Compound; Symmetry; System; Method; Result
ZnBeTe2; I-42d; (101) surface, terminated by half a layer of Te, with Zn beneath, from the bulk band edges; HSE06; E_vac − E_VBM 6.14 eV
Zr2CuSi4; Cmcm; (010) surface, Si-terminated, with Zr beneath; r2SCAN; isotropic surface stress f (tensile positive) 0.0 N/m